Task: estimate the DFT (PBEsol) result for Sc(Ti) in FeLiPtTi (F-43m) (on 1 of 8 sublattice sites) (remark: doubtful).
Answer: total spin magnetic moment of the cell 5.099 μB